Computed values

DFT-PBE predicts that the (10-11) surface of rhombohedral Al4C3 (R-3m) (8.7 Å film) has a surface energy of 1.46 J/m2.
DFT-PBE gives a (100)-oriented surface of orthorhombic HfTi<sub>3</sub> (Imm2, No. 44) (9.0 Å thick film) (remark: doubtful: it includes the strain energy of another functional's geometry) a surface energy of 1.95 J/m2.
DFT-PBE gives a (11-20)-oriented surface of rhombohedral InGa<sub>2</sub>AlSb<sub>4</sub> (R3m, No. 160) (6.6 Å thick film) (remark: doubtful: it includes the strain energy of another functional's geometry) a surface energy of 0.44 J/m2.
DFT-PBE predicts that a (100)-oriented surface of orthorhombic HfWO<sub>4</sub> (Pmn2<sub>1</sub>, No. 31) (9.1 Å thick film) has a surface energy of 0.94 J/m2.
PET-OMAD-S (machine-learned potential) gives the (001) surface of RuIn3 (P42/mnm) (3.7 Å film) a surface energy of 1.38 J/m2.
DFT-PBEsol predicts that a (11-20)-oriented surface of trigonal HgCdSTe (P3m1, No. 156) (6.5 Å thick film) has a surface energy of 0.21 J/m2.
PET-MAD-S 1.6 (machine-learned potential) gives a (110)-oriented surface of Heusler LuCu<sub>2</sub>In (9.3 Å thick film) a surface energy of 1.41 J/m2.
MACE-MPA-0 (machine-learned potential) gives the (001) surface of WMo2Si6 (C222) (6.6 Å film) a surface energy of 2.02 J/m2.
optB88-vdW predicts that a (10-10)-oriented surface of rhombohedral CoNi (R-3m, No. 166) (4.2 Å thick film) has a surface energy of 2.88 J/m2.
DFT-PBE predicts that the (11-20) surface of CaGa2 (P63/mmc) (4.5 Å film) has a surface energy of 0.91 J/m2.
PET-MAD-S 1.6 (machine-learned potential) predicts that a (010)-oriented surface of monoclinic HfO<sub>2</sub> (10.3 Å thick film) has a surface energy of 2.82 J/m2.
vdW-DF-C09 gives a (10-10)-oriented surface of trigonal HfZr<sub>2</sub>N<sub>3</sub> (P-3m1, No. 164) (8.3 Å thick film) (remark: doubtful: it includes the strain energy of another functional's geometry) a surface energy of 3.21 J/m2.
DFT-PBE predicts that the (111) surface of Co (Fm-3m) (4.0 Å film) (remark: doubtful: it includes the strain energy of another functional's geometry) has a surface energy of 2.05 J/m2. In the lab, Co (Fm-3m) shows a mean surface energy of 2.282 J/m² (high temperature, near melting point).
PW91 predicts that a (001)-oriented surface of B1 CdSe (17.2 Å thick film) (remark: doubtful: it includes the strain energy of another functional's geometry) has a surface energy of 0.23 J/m2.
DFT-PBEsol predicts that a (010)-oriented surface of orthorhombic PtPd<sub>2</sub>Ni<sub>3</sub>Si<sub>3</sub> (Amm2, No. 38) (15.7 Å thick film) has a surface energy of 2.01 J/m2.
DFT-PBE gives a (110)-oriented surface of tetragonal SiSe<sub>2</sub> (I-42d, No. 122) (10.6 Å thick film) a surface energy of 0.45 J/m2.
DFT-PBE gives a (110)-oriented surface of orthorhombic W<sub>2</sub>Mo (Cmme, No. 67) (3.8 Å thick film) (remark: doubtful: it includes the strain energy of another functional's geometry) a surface energy of 3.26 J/m2.
DFT-PBE predicts that a (10-11)-oriented surface of T2-MgAl<sub>2</sub>C<sub>2</sub> (P-3m1, No. 164) (10.5 Å thick film) has a surface energy of 1.45 J/m2.
AM05 gives a (10-10)-oriented surface of NiAs-type CrSb (13.5 Å thick film) (remark: doubtful: it includes the strain energy of another functional's geometry) a surface energy of 1.18 J/m2.
DFT-PBEsol predicts that the (101) surface of FeSn2 (I4/mcm) (10.2 Å film) (remark: not the ground state) has a surface energy of 0.93 J/m2.
PET-OMat-S (machine-learned potential) gives a (010)-oriented surface of monoclinic Au<sub>3</sub>Ag (C2/m, No. 12) (5.7 Å thick film) a surface energy of 0.86 J/m2.
SCAN gives the (0001) surface of hexagonal Na3Sb (P63/mmc) (4.8 Å film) (remark: doubtful: it includes the strain energy of another functional's geometry) a surface energy of 0.31 J/m2.
DFT-PBE gives a (10-10)-oriented surface of rhombohedral Zr<sub>2</sub>CN (R-3m, No. 166) (3.8 Å thick film) (remark: doubtful: it includes the strain energy of another functional's geometry) a surface energy of 2.49 J/m2.
DFT-PBE predicts that a (11-20)-oriented surface of rhombohedral GeSiCSn (R3m, No. 160) (3.7 Å thick film) has a surface energy of 0.81 J/m2.